Simulation summary

With r²SCAN, against HSE06's band edges, we obtain for the Zn_Ga defect in Ga3SiCN3 (Pm) a distance of the deepest charge transition level from the closer band edge of 0.92 eV and an energy of the defect's acceptor level (E_VBM = 0) of 0.92 eV.